First-principles data

When tricarbonyl(cycloheptatriene)molybdenum adsorbed on methylated amorphous SiO2 (a model of SiOCH), with 2.8 Si-CH3 and 1.4 OH per nm² (1.45 nm² cell, gas at 10 Pa) is calculated with transition-state theory on r2SCAN+rVV10 (remark: not checked against measurements; one patch of a glass that a learned potential made; the slab may have a lower form), the log10 θeq of the intact molecule at 250 °C, neglecting reactions is -7.5.